Simulation summary

Q: What does SevenNet-0 (machine-learned potential) give for trigonal Ni₃Ga₂Ge (space group P3̄m1, #164)?
A: The elastic stiffness c11 is 170.9 GPa, the elastic stiffness c12 is 128.1 GPa, the elastic stiffness c13 is 112.4 GPa, the elastic stiffness c33 is 176.6 GPa and the elastic stiffness c44 is 10.09 GPa.

Task: estimate the PET-MAD-S 1.6 (machine-learned potential) result for rhombohedral NaAlS₂ (space group R3̄m, #166) (remark: doubtful: the cell is unstable against strain in DFT).
Answer: elastic stiffness c11 102.1 GPa, elastic stiffness c12 25.46 GPa, elastic stiffness c13 12.31 GPa, elastic stiffness c33 186.1 GPa and elastic stiffness c44 -26.49 GPa

Q: What does HSE06 give for tetragonal ScNb₂Zn (space group P4/mmm, #123) (remark: doubtful: the cell is unstable against strain in DFT)?
A: The elastic stiffness c11 is 129.8 GPa, the elastic stiffness c12 is 157.7 GPa, the elastic stiffness c13 is 90.91 GPa, the elastic stiffness c33 is 149.3 GPa and the elastic stiffness c44 is 68.50 GPa.

Q: What does PBEsol give for rhombohedral AuB₄ (space group R3̄m, #166) (remark: doubtful: the cell is unstable against strain in DFT)?
A: The elastic stiffness c11 is 331.0 GPa, the elastic stiffness c12 is 165.5 GPa, the elastic stiffness c13 is 185.0 GPa, the elastic stiffness c33 is 298.0 GPa and the elastic stiffness c44 is -129.6 GPa.

Task: estimate the MACE-MPA-0 (machine-learned potential) result for tetragonal MgZnCdSnSe₄ (space group I4̄, #82) (remark: doubtful: the cell is unstable against strain in DFT).
Answer: elastic stiffness c11 44.72 GPa, elastic stiffness c12 35.07 GPa, elastic stiffness c13 35.86 GPa, elastic stiffness c33 51.24 GPa and elastic stiffness c44 -14.56 GPa

Task: estimate the optB86b-vdW result for Ta2Pd (space group I4/mmm) (remark: doubtful: the cell is unstable against strain in DFT).
Answer: elastic stiffness c11 326.8 GPa, elastic stiffness c12 147.4 GPa, elastic stiffness c13 156.2 GPa, elastic stiffness c33 346.9 GPa and elastic stiffness c44 68.11 GPa

Task: estimate the MACE-MPA-0 (machine-learned potential) result for rhombohedral Ag₂PbSe₂O₈ (space group R3̄m, #166) (remark: doubtful: the cell is unstable against strain in DFT).
Answer: elastic stiffness c11 70.54 GPa, elastic stiffness c12 39.90 GPa, elastic stiffness c13 40.72 GPa, elastic stiffness c33 79.71 GPa and elastic stiffness c44 -18.18 GPa

Q: What does MACE-MPA-0 (machine-learned potential) give for ZrSn2GeO8 (space group I-4) (remark: doubtful: the cell is unstable against strain in DFT)?
A: The elastic stiffness c11 is 241.2 GPa, the elastic stiffness c12 is 246.6 GPa, the elastic stiffness c13 is 116.2 GPa, the elastic stiffness c33 is 252.7 GPa and the elastic stiffness c44 is 17.95 GPa.